First-principles data

## Ni-site Cu at the (011) twin boundary in NiSi (MnP structure type), substituting for Ni 3.1 Å from the boundary plane, one solute atom per 0.66 nm²
r²SCAN results
remark: not checked against measurements
segregation energy E_seg (zero: solute substituting in bulk NiSi, negative: bound): 0.00 eV